Simulation summary

AgCuK4Sb2 (C2/m)
functional: LDA
electron effective mass m*: 0.35 mₑ

AlAuTi(110) surface (I4mm), 10.4 Å film
functional: r²SCAN
mean NN distance: 2.712 Å
extent of the slab's atomic coordinates along the surface normal: 8.378 Å
minimum interatomic distance: 2.649 Å

rhombohedral Al4C3, Bi-for-Al substitution (site 1 of 2), 1 in 28
functional: MACE-MPA-0 (machine-learned potential)
substitution energy: 5.02 eV

O3ScY(10-11) surface (R-3), 9.1 Å film
functional: MACE-MPA-0+D3(BJ) (machine-learned potential)
surface energy: 1.97 J m-2

CuAg3Cd2Ge2Se4Te4 (P1)
functional: HSE06
calculated electronic band gap: 0.75 eV

Rh2YZn3 (P6/mmm), neutral Rh vacancy, 36-atom cell
functional: LDA
D(E) averaged from about 0.4 eV below to about 0.4 eV above EF: 0.605 states/eV per atom

GaInPSb(010) surface (Cm), 4.2 Å film
functional: PBEsol
calculated electronic band gap: 1.41 eV

La2PPt2Sb (P3m1)
functional: HISS
D(E) averaged from about 0.4 eV below to about 0.4 eV above EF: 0.292 states/eV per atom

AgCaLaSe3 (P21/m), As-for-Se substitution (next to 1 Ag), 1 in 12
functional: HSE06
remark: doubtful: the run may have ended in a false, metastable or unconverged electronic or spin state
calculated widest gap in the density of states around EF: 1.395 eV
calculated HOMO-LUMO energy gap ΔEHL: 0.000 eV

Cl2H2MgO(001) surface (Pnma), 11.3 Å film
functional: PBEsol
ionisation energy: 5.65 eV

TaTe2 (R3m), sheet, 3 layers
functional: LDA
electron work function: 5.27 eV

CuAu-type CuInS2
functional: WC
calculated HOMO-LUMO energy gap ΔEHL: 0.000 eV

Ir2VW (P4/mmm), neutral Ir-on-vanadium antisite, 32-atom cell
functional: r²SCAN
D(E) averaged from about 0.4 eV below to about 0.4 eV above EF: 0.659 states/eV per atom

Ca2Mg5Y (I4/mmm), neutral native Ca interstitial, 32-atom cell, from the pure elements
functional: MACE-MPA-0 (machine-learned potential)
formation energy: 1.50 eV

Se4SnTi (C2/m), two-dimensional (2D) nanosheet, 2 layers
functional: r2SCAN+D3(BJ)
electron work function: 6.03 eV

Ca2LiO6Re (C2/m), neutral O vacancy (2-fold site), 40-atom cell
functional: HSE06
calculated widest gap in the density of states around EF: 1.947 eV
calculated HOMO-LUMO energy gap ΔEHL: 0.148 eV
cell spin magnetic moment: 2 Bohr magnetons
max. atomic spin moment ms: 0.441 Bohr magnetons

NbTe6Ti2 (C2/m), two-dimensional (2D) nanosheet, 2 layers
functional: r2SCAN+D3(BJ)
D(E) averaged from about 0.2 eV below to about 0.2 eV above EF: 0.547 states/eV per atom

Ni4CuSn (C2/m), (100) surface, 11.5 Å film
functional: BEEF-vdW
D(E) averaged from about 0.2 eV below to about 0.2 eV above EF: 1.079 states/eV per atom

OZr2(001) surface (P42/mnm), 9.8 Å film
functional: HSE06
remark: doubtful: it includes the strain energy of another functional's geometry
surface energy: 1.85 J m-2

N4NbZr3(11-20) surface (R-3m), 6.4 Å film
functional: r²SCAN
mean NN distance: 2.138 Å
extent of the slab's atomic coordinates along the surface normal: 4.839 Å
minimum interatomic distance: 2.080 Å

Ca4MgSe5 (R-3m)
functional: r²SCAN
lattice constant a: 4.131 Å
c: 50.64 Å

Al2GaNiRh2Ti3 (Amm2), neutral Ti vacancy (site 2 of 2), 27-atom cell
functional: HSE06
D(E) averaged from about 0.4 eV below to about 0.4 eV above EF: 0.458 states/eV per atom

As2Cd2KRb(11-20) surface (P-3m1), 4.5 Å film
functional: r²SCAN
ionisation energy: 2.86 eV

AgInSn3(001) surface (C2/m), 11.6 Å film
functional: r²SCAN
surface energy: 0.41 J m-2

Al3CoCuNi(110) surface (P4mm), 8.1 Å film
functional: r²SCAN
D(E) averaged from about 0.2 eV below to about 0.2 eV above EF: 0.362 states/eV per atom
spin polarisation near the Fermi level: -6.09 %
max. atomic spin moment ms: 1.083 Bohr magnetons

YAlNb2O8 (C2)
functional: MS2
calculated electronic band gap: 2.95 eV

MoPd5(10-10) surface (P-62m), 4.1 Å film
functional: N12
D(E) averaged from about 0.2 eV below to about 0.2 eV above EF: 1.757 states/eV per atom

Cu2RhSc3(10-10) surface (P-3m1), 7.8 Å film
functional: SevenNet-l3i5 (machine-learned potential)
surface energy: 1.09 J m-2

MgCd2Hg2Se5 (I-4m2), (100) surface, 8.6 Å film
functional: rSCAN
remark: doubtful: it includes the strain energy of another functional's geometry
surface energy: 0.30 J m-2

B4NiY (I4/mmm), C-for-B substitution (3-fold site), 1 in 16
functional: PBEsol
substitution energy: 0.81 eV

Ag2BeSe2SiTe2 (C2)
functional: PBEsol
formation energy per atom: -0.23 eV/atom

AgAl5Ti4(110) surface (P4/mmm), 6.0 Å film
functional: PBEsol
D(E) averaged from about 0.2 eV below to about 0.2 eV above EF: 1.051 states/eV per atom